Calculated properties

[PBEsol] Cd₂SnSiAs₄(100) surface (I-4, #82), 14.9 Å film: γ_surf = 0.67 J/m2
[PET-OMat-S (machine-learned potential)] Co (R-3m), (0001) surface, 14.7 Å film: γ_surf = 2.20 J/m2 [measured: Co (Fm-3m): mean surface energy 2.282 J/m² (high temperature, near melting point)]
[PBEsol] Ti-V-Cr compound TiV₂Cr (P4/mmm, #123), (110) surface, 8.3 Å film: γ_surf = 2.40 J/m2
[PBEsol] SrS3 (Aea2), (100) surface, 16.9 Å film: γ_surf = 0.32 J/m2
[MACE-MPA-0 (machine-learned potential)] CrMnCoSi (F-43m), (110) surface, 4.0 Å film: γ_surf = 1.94 J/m2
[PBEsol] ScPd4As2 (P42/mnm), (001) surface, 6.0 Å film: γ_surf = 1.35 J/m2
[r2SCAN] Mg-Zr-Rh compound MgZrRh (Pnma, #62), (010) surface, 9.4 Å film: γ_surf = 1.42 J/m2
[optB86b-vdW] B20 PtAl(001) surface, 9.7 Å film (remark: doubtful: it includes the strain energy of another functional's geometry): γ_surf = 1.70 J/m2
[PBEsol] TiIr2 (Cmmm), (010) surface, 5.9 Å film: γ_surf = 3.26 J/m2
[MACE-MPA-0 (machine-learned potential)] Zr4CoAg (P4/mcc), (101) surface, 6.2 Å film: γ_surf = 1.47 J/m2
[r2SCAN+D3(BJ)] Ga₅PAs₄(100) surface (I-4m2, #119), 6.0 Å film: γ_surf = 0.94 J/m2
[PBEsol] Sr₃In₄Ge₂ (strontium indium germanide) (C2/m, #12), (010) surface, 4.6 Å film: γ_surf = 0.77 J/m2